First-principles data

Formula & Space group & Functional & ε$_{elec}$ from r2SCAN \\
\hline
RbTlBi2S4 & P2/m & r2SCAN & 9.34 \\